Calculated properties

a single S adatom on Hf(0001) was studied in r2SCAN+rVV10 (remark: this method missed its lab check on barriers; the slab's magnetism may be an artefact), where its minimum activation energy for surface diffusion by hopping equals 0.298 eV.

Within HSE06 on r2SCAN geometries, an In atom (bonded to 5 O; 3.20 Å from the defect) at an O vacancy with one H 2.6 Å away (charge +1; as H on metal; the missing O was bonded to 1 In and 3 Zn; the metals nearest to the vacant site are Zn at 2.4 Å, Zn at 2.6 Å, Zn at 2.7 Å, In at 2.9 Å and Zn at 3.1 Å) in non-crystalline In-Zn oxide of metal composition In:Zn = 1:5 (remark: such values missed their lab check, which had only other elements; a learned potential made the glass; includes a lasting rearrangement of the glass) is found to have a C_Q(¹¹⁵In) of -208 MHz.

C diffusion along the Σ5 (001) twist grain boundary in bcc Mo was studied in RPBE (remark: the same calculation in r2SCAN missed its lab check), where its activation energy for diffusion along [310] (including any defect formation energy) equals 1.81 eV, its activation energy for diffusion along [-130] (including any defect formation energy) equals 1.81 eV, its activation energy in the easiest direction minus the bulk value equals 0.57 eV and its minimum Q_gb plus segregation energy, relative to lattice diffusion equals -2.12 eV.

an additional barium atom in the amorphous La2O3 matrix (charge state +2, ground-state site in each structural model, averaged over models) was studied in r2SCAN (remark: a learned potential made the glass), where its Bader charge on the Ba atom equals 1.53 e and its net spin moment equals 0.0 μB.

Within G0W0@ωB97X-D3(BJ)//ωB97X-D3(BJ), gaseous Ti(NH2)(NMe2)2 (name: amidobis(dimethylamido)titanium) (remark: not checked against measurements) is found to have an IE of occupied level 7, numbered from the top with degenerate levels merged of 12.4 eV, an IE of occupied level 8, numbered from the top with degenerate levels merged of 12.8 eV, an IE of occupied level 9, numbered from the top with degenerate levels merged of 13.1 eV, an IE of occupied level 10, numbered from the top with degenerate levels merged of 13.7 eV, an IE of occupied level 11, numbered from the top with degenerate levels merged of 14.9 eV and an IE of occupied level 12, numbered from the top with degenerate levels merged of 15.3 eV.

Mg on C's site next to a vacancy of C in C (Fd-3m) (net spin 3 μB at charge -1 and 2 μB at charge -2) was studied in HSE06 (remark: the spin is unsure; such values missed their lab check), where its energy released on relaxing charge state -1 from the equilibrium geometry of charge state -2 to its own equals 0.11 eV, its S (q = -1, from the q = -2 geometry) equals 1.5, its effective phonon energy at charge -1, -1/-2 configuration coordinate equals 75 meV, its energy released on relaxing charge state -2 from the equilibrium geometry of charge state -1 to its own equals 0.11 eV, its S (q = -2, from the q = -1 geometry) equals 1.4 and its effective phonon energy at charge -2, -1/-2 configuration coordinate equals 74 meV.

The reaction Ti* + 4 F* + HI(g) → Ti vacancy + TiF3I(g) + HF(g) at a top Ti atom (originally bonded to 4 O and 2 F) on anatase TiO2(101) fluorinated to 10.3 F per nm² (simulation cell with a 1.16 nm² cross-section parallel to the surface) was studied in RPBE//r2SCAN+rVV10 (remark: r2SCAN+rVV10 missed its lab check on which materials etch), where its overall reaction energy, normalized per atom removed equals 1.52 eV.

Within HSE06, Cu on La's site in hexagonal La2O3 (P-3m1) (charge -1, spin 1/2, about Cs symmetry, nucleus: Cu with 4 O at 1.93 to 2.12 Å and 2 La at 3.20 Å, part of the defect and with the most spin) (remark: not checked against measurements) is found to have an e²Qq/h for ⁶³Cu of 42.6 MHz and a η_Q of 0.54.

a Si vacancy with 4 extra H atoms near the SiO2/strained-Si0.75Ge0.25(110) interface, strained to Si (at a depth of 2.9 Å in the Si0.75Ge0.25 from interface 1) was studied in r2SCAN (remark: one site in one model; includes a wider rearrangement of the stack; its rebonding leaves an atom further out short of a bond; not checked against measurements), where its energy required to remove 4 H as free atoms, with the charge staying at 0 equals 10.87 eV, its energy gained on binding 4 isolated hydrogen atoms, Fermi level at the VBM of Si0.75Ge0.25 equals 10.87 eV and its binding energy of 4 H atoms with respect to free atoms, positive for bound, Fermi level at the middle of the Si0.75Ge0.25 band gap equals 10.87 eV.

Within ωB97M-V//r2SCAN+rVV10, the reaction Ga(CH3)3(g) → Ga(CH3)2* + CH3* (dissociative adsorption; Ga(CH3)2 goes to the Sb atom and CH3 to the Ga atom) at two bonded surface atoms (bare Ga and bare Sb) on GaAs(110) surface without adsorbates (cell cross-section 1.35 nm² parallel to the surface) (remark: r2SCAN+rVV10 missed its lab check on barriers) is found to have a transition-state energy relative to the adsorbed state of 0.23 eV, a saddle-point energy relative to the separated reactants of -0.63 eV, an activation energy for the back reaction of 0.65 eV and an overall reaction barrier, maximum energy rise from any state to a subsequent state of 0.23 eV.

C substituting for O (CO) in Mg1 O1 (#225) (charge +4, C3v symmetry, local vibrational mode: the 2nd highest of 2, 2-fold degenerate) was studied in r2SCAN, where its fractional contribution of the defect's carbon atom to the kinetic energy of the mode equals 0.66, its kinetic energy distribution (KED) fraction for the most strongly contributing of 3 O atoms located 1.47 Å from the defect C equals 0.06, its fraction of the mode's kinetic energy on an O atom 1.47 Å from the defect's C (2nd largest fraction among 3 such atoms) equals 0.06, its fractional contribution to the mode's kinetic energy from the 3rd largest contributor of 3 oxygen atoms 1.47 Å from the defect's carbon equals 0.06, its squared amplitude of the normalized mass-weighted eigenvector on a Mg atom 2.14 Å from the defect C, largest of 3 such values equals 0.03 and its kinetic energy fraction of the mode localized on the 2nd largest contributor of the 3 Mg neighbors at 2.14 Å from the defect C equals 0.03.

Sc on Hf's site next to Sc on Hf's site in monoclinic HfO2 (P21/c) (charge 0, atom: O with 1 O at 1.49 Å, 2 Hf at 2.20 Å and 1 Sc at 2.26 Å, 2.3 Å from the defect) was studied in HSE06 ΔSCF on r2SCAN geometries (remark: such values missed their lab check), where its O 1s core-level shift relative to the same site in the perfect crystal equals 2.95 eV and its O 1s core-level binding energy shift relative to the average over O sites in the perfect crystal equals 2.69 eV.